First-principles data

crystal  space group  functional  result
Rb4SrF6  R-3c  DFT-r2SCAN  average net Bader charge per Rb atom 0.89 e; average net Bader charge per Sr atom 1.66 e; average net Bader charge per F atom -0.87 e
Ag<sub>5</sub>Te<sub>4</sub>  I4/m  DFT-r2SCAN  average net Bader charge per Ag atom 0.17 e; average net Bader charge per Te atom -0.21 e
RbAmPo<sub>2</sub>  R-3m  r²SCAN+rVV10  average net Bader charge per Rb atom 0.76 e; average net Bader charge per Am atom 1.41 e; average net Bader charge per Po atom -1.09 e
AcMnGeO5  C2/c  r²SCAN+U  average net Bader charge per Mn atom 1.86 e; average net Bader charge per Ac atom 2.37 e; average net Bader charge per Ge atom 2.40 e; average net Bader charge per O atom -1.32 e
MnTeSe  F-43m  DFT-r2SCAN  average net Bader charge per Mn atom 1.01 e; average net Bader charge per Te atom -0.29 e; average net Bader charge per Se atom -0.71 e
IrAu<sub>8</sub>  I4/mmm  DFT-r2SCAN  average net Bader charge per Ir atom 0.00 e; average net Bader charge per Au atom 0.00 e
Sr<sub>2</sub>Fe<sub>2</sub>P<sub>2</sub>N  C2/m  DFT-r2SCAN  average net Bader charge per Sr atom 1.44 e; average net Bader charge per Fe atom 0.74 e; average net Bader charge per P atom -1.39 e; average net Bader charge per N atom -1.57 e
Ba<sub>3</sub>Ir<sub>2</sub>Zn<sub>7</sub>  I4/mmm  DFT-r2SCAN  average net Bader charge per Ba atom 1.28 e; average net Bader charge per Ir atom -1.42 e; average net Bader charge per Zn atom -0.14 e
Y<sub>2</sub>InSn<sub>3</sub>  Cmmm  DFT-r2SCAN  average net Bader charge per Y atom 1.51 e; average net Bader charge per In atom -0.31 e; average net Bader charge per Sn atom -0.90 e
Ca3IrN3  P63/m  DFT-r2SCAN  average net Bader charge per Ca atom 1.44 e; average net Bader charge per Ir atom 0.30 e; average net Bader charge per N atom -1.54 e
V<sub>8</sub>Cr<sub>2</sub>Co  C2/m  DFT-r2SCAN  average net Bader charge per V atom 0.32 e; average net Bader charge per Cr atom -0.56 e; average net Bader charge per Co atom -1.42 e
MgTi2O4  Imma  r²SCAN+U  average net Bader charge per Mg atom 1.76 e; average net Bader charge per Ti atom 2.02 e; average net Bader charge per O atom -1.45 e
phosphorus oxynitride  Cc  DFT-r2SCAN  average net Bader charge per P atom 3.82 e; average net Bader charge per O atom -1.60 e; average net Bader charge per N atom -2.21 e
La<sub>3</sub>NbO<sub>4</sub>Se<sub>2</sub>F<sub>2</sub>  Pnma  DFT-r2SCAN  average net Bader charge per La atom 2.13 e; average net Bader charge per Nb atom 2.77 e; average net Bader charge per O atom -1.26 e; average net Bader charge per Se atom -1.24 e; average net Bader charge per F atom -0.82 e
Ni<sub>2</sub>O(SO<sub>4</sub>)  C2/m  r²SCAN+U  average net Bader charge per Ni atom 1.38 e; average net Bader charge per S atom 4.09 e; average net Bader charge per O atom -1.37 e
HfCoRhCu  Pmmm  DFT-r2SCAN  average net Bader charge per Hf atom 1.63 e; average net Bader charge per Co atom -0.33 e; average net Bader charge per Rh atom -0.97 e; average net Bader charge per Cu atom -0.32 e
La3Zn2  P4/mmm  DFT-r2SCAN  average net Bader charge per La atom 0.77 e; average net Bader charge per Zn atom -1.15 e
SrPdGa  P6<sub>3</sub>/mmc  DFT-r2SCAN  average net Bader charge per Sr atom 1.38 e; average net Bader charge per Pd atom -1.21 e; average net Bader charge per Ga atom -0.17 e
NbV<sub>2</sub>W  P4/mmm  DFT-r2SCAN  average net Bader charge per Nb atom -0.05 e; average net Bader charge per V atom 0.48 e; average net Bader charge per W atom -0.91 e
K<sub>2</sub>AuVSe<sub>4</sub>  Fddd  r²SCAN+rVV10  average net Bader charge per K atom 0.82 e; average net Bader charge per Au atom -0.09 e; average net Bader charge per V atom 1.41 e; average net Bader charge per Se atom -0.74 e
C<sub>6</sub>H<sub>18</sub>HgMnN<sub>4</sub>Sb<sub>2</sub>Se<sub>5</sub>  P-1  r²SCAN+rVV10  average net Bader charge per N atom -1.17 e; average net Bader charge per H atom 0.16 e; average net Bader charge per Hg atom 0.38 e; average net Bader charge per Mn atom 1.35 e; average net Bader charge per Sb atom 0.94 e; average net Bader charge per C atom 0.32 e
Fe5GaAl2  I4/mmm  DFT-r2SCAN  average net Bader charge per Fe atom -0.50 e; average net Bader charge per Ga atom -0.12 e; average net Bader charge per Al atom 1.31 e
Ca<sub>3</sub>ZnAl<sub>3</sub>Si<sub>2</sub>  P-62m  DFT-r2SCAN  average net Bader charge per Ca atom 1.32 e; average net Bader charge per Zn atom -1.25 e; average net Bader charge per Al atom 0.55 e; average net Bader charge per Si atom -2.17 e
Sr4Si2O7F2  P21/c  DFT-r2SCAN  average net Bader charge per Sr atom 1.67 e; average net Bader charge per Si atom 3.30 e; average net Bader charge per O atom -1.65 e; average net Bader charge per F atom -0.86 e